Calculated properties

monoclinic K2H2TeS (Cm, monoclinic) | PET-MAD-S 1.6+D3(BJ) (machine-learned potential) (remark: doubtful) | enthalpy of mixing ΔH_mix from the P1 end members KHTe and KHS: 11.95 meV atom⁻¹
K4H4Te3S (P1) | rev-vdW-DF2 (remark: doubtful: it includes the strain energy of another functional's geometry) | enthalpy of mixing ΔH_mix from the P1 end members KHTe and KHS: 10.86 meV atom⁻¹